{"compound": "MoSSe", "system": "2D sheet, +2% uniaxial strain in its plane, at right angles to a shortest lattice vector", "method": "DFT-PBE", "remark": "doubtful", "ionization potential [eV]": 6.02}
{"compound": "HfZrSnS6", "system": "sheet, +2.4% biaxial strain in its plane", "method": "DFT-PBEsol", "ionization potential [eV]": 6.81}
{"compound": "SnMgO2", "system": "sheet, -2% biaxial strain in its plane", "method": "DFT-PBEsol", "ionization potential [eV]": 5.24}
{"compound": "GaS", "system": "sheet, +3% biaxial strain in its plane", "method": "PBE0@PBE", "ionization potential [eV]": 6.98}
{"compound": "Ti3S4Se2", "system": "sheet, on the lattice of Zr3S4Se2", "method": "DFT-PBEsol", "ionization potential [eV]": 5.89}
{"compound": "InS", "system": "2D sheet, +1.6% uniaxial strain in its plane, at right angles to a shortest lattice vector", "method": "PBEsol+D3(BJ)", "ionization potential [eV]": 6.21}
{"compound": "H2ZnO2", "system": "sheet, +2% biaxial strain in its plane", "method": "PBE+D3", "ionization potential [eV]": 4.22}
{"compound": "GeSb2SeTe3", "system": "2D sheet", "method": "DFT-PBEsol", "remark": "doubtful: the k-points may have missed a band edge, or a crossing of bands", "ionization potential [eV]": 4.99}